{"compound": "Mo in place of one Cu atom 4.1 Å below the Cu(111) surface", "method": "rev-vdW-DF2", "remark": "this method missed its lab check on pure metals", "substitution energy (Mo taken from solid Mo, Cu returned to solid Cu) [eV]": 1.85}
{"compound": "I_Pt in Pt(111) (site depth 4.6 Å)", "method": "rev-vdW-DF2", "remark": "this method missed its lab check on pure metals", "substitution energy (I taken from gaseous HI minus ½ H2, Pt returned to solid Pt) [eV]": 1.96}
{"compound": "substitutional Mo at the Rh site 2.3 Å below the Al/Rh-terminated RhAl(110) surface", "method": "RPBE on rescaled rev-vdW-DF2 geometries", "remark": "the same calculation in rev-vdW-DF2 missed its lab check on pure metals", "substitution energy (Mo taken from solid Mo, Rh returned to solid Rh) [eV]": 2.86, "segregation energy (from the like site 4.3 Å deep, negative if this site is favored) [eV]": 0.27}
{"compound": "W_Ta in a-Ta4N", "system": "site average", "method": "PBEsol on r2SCAN geometries", "remark": "not checked against measurements; a learned potential made the glass", "substitution energy (against bulk W and bulk Ta) [eV]": 0.49}
{"compound": "Mg in place of one Mo atom 4.6 Å below the Mo(100) surface", "method": "rev-vdW-DF2", "remark": "this method missed its lab check on pure metals; run without spin, though it may be magnetic", "substitution energy (Mg taken from solid Mg, Mo returned to solid Mo) [eV]": 1.25}
{"compound": "Ge_Rh in Rh(100) (site depth 1.8 Å)", "method": "r2SCAN+rVV10 on rescaled rev-vdW-DF2 geometries", "remark": "the same calculation in rev-vdW-DF2 missed its lab check on pure metals", "substitution energy (Ge taken from solid Ge, Rh returned to solid Rh) [eV]": -0.90, "segregation energy (from the like site 3.7 Å deep, negative if this site is favored) [eV]": -0.22}
{"compound": "NiSi(010) slab with one O atom substituted at the Ni site 5.0 Å below its Ni/Si-terminated surface", "system": "b < a < c setting, O relaxes off-site", "method": "r2SCAN+rVV10 on rescaled rev-vdW-DF2 geometries", "remark": "the same calculation in rev-vdW-DF2 missed its lab check on pure metals", "substitution energy (O taken from gaseous H2O minus H2, Ni returned to ferromagnetic solid Ni) [eV]": 2.35}
{"compound": "Ge_Si in NiSi2(111) (Si termination, depth 1.4 Å)", "method": "r2SCAN+rVV10 on rescaled rev-vdW-DF2 geometries", "remark": "the same calculation in rev-vdW-DF2 missed its lab check on pure metals", "substitution energy (Ge taken from solid Ge, Si returned to solid Si) [eV]": 0.63, "segregation energy (from the like site 4.6 Å deep, negative if this site is favored) [eV]": 0.10}
{"compound": "Cl in place of one Si atom 4.5 Å below the Mo/Si-terminated tetragonal MoSi2(110) surface", "method": "rev-vdW-DF2", "remark": "this method missed its lab check on pure metals", "substitution energy (Cl taken from gaseous HCl minus ½ H2, Si returned to solid Si) [eV]": 3.70}
{"compound": "δ-Ni2Si(100) slab in which one Si atom 3.1 Å below the Ni-terminated surface is replaced by Sb", "system": "shortest axis b, longest axis c", "method": "RPBE on rescaled rev-vdW-DF2 geometries", "remark": "the same calculation in rev-vdW-DF2 missed its lab check on pure metals; the clean slab may be magnetic", "substitution energy (Sb taken from gaseous SbH3 minus 3/2 H2, Si returned to solid Si) [eV]": 0.80}
{"compound": "O_Si in CoSi2(111) (Si termination, depth 4.5 Å)", "system": "O does not stay on-site when relaxed", "method": "rev-vdW-DF2", "remark": "this method missed its lab check on pure metals; the thin clean slab is slightly more stable with its upper planes slid; in this small cell a structure with slid planes lies lower", "substitution energy (O taken from gaseous H2O minus H2, Si returned to solid Si) [eV]": 2.68}
{"compound": "Au_Ta in a-Ta75Si25", "system": "site average", "method": "PBEsol on r2SCAN geometries", "remark": "not checked against measurements; a learned potential made the glass", "substitution energy (against bulk Au and bulk Ta) [eV]": 0.26}
{"compound": "Na on Ta's site in amorphous Cu50Ta50", "system": "mean over sites", "method": "PBEsol on r2SCAN geometries", "remark": "not checked against measurements; a learned potential made the glass; only 2 sites gave a value", "substitution energy (against bulk Na and bulk Ta) [eV]": 2.66}
{"compound": "Sn in place of one Nb atom 3.3 Å below the Si-terminated NbSi2(10-12) surface", "method": "RPBE on rescaled rev-vdW-DF2 geometries", "remark": "the same calculation in rev-vdW-DF2 missed its lab check on pure metals; metastable, as a structure with a displaced host atom lies lower", "substitution energy (Sn taken from solid α-Sn, Nb returned to solid Nb) [eV]": 4.19, "segregation energy (from the like site 4.1 Å deep, negative if this site is favored) [eV]": -0.41}
{"compound": "NiAl(110) slab with one Rh atom substituted at the Al site 4.2 Å below its Al/Ni-terminated surface", "method": "BEEF-vdW on rescaled rev-vdW-DF2 geometries", "remark": "the same calculation in rev-vdW-DF2 missed its lab check on pure metals", "substitution energy (Rh taken from solid Rh, Al returned to solid Al) [eV]": 1.10}
{"compound": "Ni substituting for one W atom at a depth of 3.1 Å in Si-terminated tetragonal WSi2(112)", "method": "rev-vdW-DF2", "remark": "this method missed its lab check on pure metals", "substitution energy (Ni taken from ferromagnetic solid Ni, W returned to solid W) [eV]": 0.80, "segregation energy (from the like site 5.1 Å deep, negative if this site is favored) [eV]": -0.53}
{"compound": "Br-substituted C54-TiSi2(111) (Si-terminated, one Si → Br, site depth 0.6 Å)", "system": "lattice constants ordered a < b < c, bromine displaced from the site upon relaxation", "method": "r2SCAN+rVV10 on rescaled rev-vdW-DF2 geometries", "remark": "the same calculation in rev-vdW-DF2 missed its lab check on pure metals; the clean surface is partly reconstructed", "substitution energy (Br taken from gaseous HBr minus ½ H2, Si returned to solid Si) [eV]": -0.87, "segregation energy (from the like site 4.4 Å deep, negative if this site is favored) [eV]": -3.22}
{"compound": "substitutional N at the Ti site 0.2 Å below the Si/Ti-terminated Ti5Si3(0001) surface", "system": "N does not stay on-site when relaxed", "method": "rev-vdW-DF2", "remark": "this method missed its lab check on pure metals", "substitution energy (N taken from gaseous NH3 minus 3/2 H2, Ti returned to solid Ti) [eV]": -1.06, "segregation energy (from the like site 5.1 Å deep, negative if this site is favored) [eV]": -1.72}
{"compound": "single C-for-Cu substitution 1.0 Å under the terminating Al plane of θ-CuAl2(001)", "system": "C does not stay on-site when relaxed", "method": "r2SCAN+rVV10 on rescaled rev-vdW-DF2 geometries", "remark": "the same calculation in rev-vdW-DF2 missed its lab check on pure metals", "substitution energy (C taken from gaseous CH4 minus 2 H2, Cu returned to solid Cu) [eV]": 2.62, "segregation energy (from the like site 3.5 Å deep, negative if this site is favored) [eV]": -1.17}
{"compound": "CoSi(100) slab with one Sn atom substituted at the Co site 0.1 Å below its Co/Si-terminated surface", "system": "Sn does not stay on-site when relaxed", "method": "RPBE on rescaled rev-vdW-DF2 geometries", "remark": "the same calculation in rev-vdW-DF2 missed its lab check on pure metals; the clean slab may be magnetic; metastable, as the impurity lies lower away from the site", "substitution energy (Sn taken from solid α-Sn, Co returned to ferromagnetic solid Co) [eV]": 0.39}
{"compound": "Al in place of one Ir atom 0.6 Å below the Si-terminated IrSi(011) surface", "system": "axes b < a < c, Al relaxes off the site", "method": "RPBE on rescaled rev-vdW-DF2 geometries", "remark": "the same calculation in rev-vdW-DF2 missed its lab check on pure metals", "substitution energy (Al taken from solid Al, Ir returned to solid Ir) [eV]": 0.60}
{"compound": "Ru on W's site in amorphous Ni55W45", "system": "mean over sites", "method": "RPBE on r2SCAN geometries", "remark": "not checked against measurements; a learned potential made the glass; only 1 site gave a value", "substitution energy (against bulk Ru and bulk W) [eV]": 0.08}
{"compound": "TiSi(210) slab with one N atom substituted at the Si site 5.0 Å below its Si/Ti-terminated surface", "system": "axes b < c < a", "method": "BEEF-vdW on rescaled rev-vdW-DF2 geometries", "remark": "the same calculation in rev-vdW-DF2 missed its lab check on pure metals", "substitution energy (N taken from gaseous NH3 minus 3/2 H2, Si returned to solid Si) [eV]": 1.61}
{"compound": "Ti in place of one Al atom 2.8 Å below the Al-terminated RuAl(100) surface", "method": "r2SCAN+rVV10 on rescaled rev-vdW-DF2 geometries", "remark": "the same calculation in rev-vdW-DF2 missed its lab check on pure metals", "substitution energy (Ti taken from solid Ti, Al returned to solid Al) [eV]": -0.58, "segregation energy (from the like site 5.8 Å deep, negative if this site is favored) [eV]": 0.13}